Simulation summary

Q: What does PBE+D3(BJ) give for a (100) film of SrSnP (about 9 Å thick (on the ordered crystal's own axes), with Ga for the outermost Sn)?
A: The E_vac − E_F is 3.13 eV.

Q: What does r²SCAN give for tetragonal AlInP2 (P-4m2)?
A: The mass density is 3.694 g/cm^3, the average nearest-neighbor distance is 2.424 Å, the mean Al–neighbor distance (4 nearest neighbors) is 2.387 Å and the mean In–neighbor distance (4 nearest neighbors) is 2.536 Å.